First-principles data

At the r2SCAN+rVV10 level, the reaction C=C + HBr → C(Br)-CH of one molecule with one C=C bond in C96H54 model of a-C:H at 36 at% H (at one 1.35 Å bond picked for a low transition state, with the attacked C bonded to 1 H and 2 C, and the double bond's other C to 1 H and 2 C at angles of 118° and 125° to the bond, with the molecule beside it, before it reacts) (remark: the glass is a bond-switching model; the molecule is no longer intact at the start) shows a Bader charge on C at the site of attack of -0.10 e, a q_Bader of the double bond's other C of -0.01 e, a Bader charge on the Br atom of the molecule of -0.79 e and a net Bader charge on the transferring H of 0.07 e.